First-principles data

2nd intermediate of Al-P scission in AlP wet etching (etchant HCl, water solvent, cluster model AlCl2(H2O)-PH2), 3 further explicit waters, etchant at 1 mol/L, its parts already together, a path on which the metal first binds the new group; at this point: with the bond whole and a new group other than water on the metal by B3LYP-D4/C-PCM => Al-P distance (bond to the leaving group) 2.547 Å